Calculated properties

β-Si3N4(0001) covered with NH2 (6.0 nm⁻²) and NH (6.0 nm⁻²), band of the bend of CH bonded to two C and Hf (mixed with the C-C stretch of CH bonded to two C and Hf; the highest in wavenumber of 5 such; one mode per cell) at the reacting site after the step N-H* + Hf(MeCp)2Me(OMe) → N-Hf(MeCp)2(OMe)* + CH4, simulation cell of 1.5 nm² / r2SCAN+rVV10 (remark: the product may have lower forms) / contrib. of named motion to band 38 %
(0001)-oriented α-Al2O3 with a bare surface, band of the torsion of CH3 bonded to Si (2 modes per cell) at the reacting site after the step SiMe3(NMe2) → SiMe3* + NMe2*, simulation cell of 1.4 nm² / r2SCAN+rVV10 (remark: the product may have lower forms) / contrib. of named motion to band 78 %
Si(100)-(2×1) with 0.5 ML OH and 0.5 ML H (one of each on every dimer, OH all on one side of the row), band of the rock of CH3 bonded to C (mixed with the rock of CH3 bonded to N; C-C stretch of CH3 bonded to C; the highest in wavenumber of 3 such; 4 modes per cell) at the reacting site after the step O-H* + Hf(NEtMe)4 → O-Hf(NEtMe)3* + HNEtMe, simulation cell of 1.2 nm² / r2SCAN+rVV10 (remark: the product may have lower forms) / contrib. of named motion to band 38 %
α-cristobalite SiO2(101) surface with 4.9 single silanol groups per nm², band of the torsion of OH bonded to Si (2 modes per cell) at the reacting site before the step Hf-O-H* + SiCl4 → Hf-O-SiCl3* + HCl (earlier: HfCl4 binds at O-H and loses Cl as HCl, then H2O replaces the grafted group's Cl with OH, releasing HCl (three times)), simulation cell of 1.6 nm² / r2SCAN+rVV10 / contrib. of named motion to band 53 %